First-principles data

monoclinic HfO2, Co-for-Hf substitution, q = -2, spin state 2S = 3 | r2SCAN | Co self-force constant along the softest principal axis: 6.8 eV/Å² | on-site IFC of Co (intermediate axis): 8.4 eV/Å² | largest eigenvalue of the on-site force-constant matrix of Co: 9.9 eV/Å²